DFT results

V_O + F near the interface of a-ZrO₂ on a-Al₂O₃ (at a depth of 0.1 Å in amorphous Al₂O₃ from interface 1) was studied in TASK (remark: one site in one model; the same calculation in HSE06 missed its lab check), where its trap energy E_T − E_V for the +1/0 transition, with respect to the a-ZrO₂ valence band equals 4.23 eV.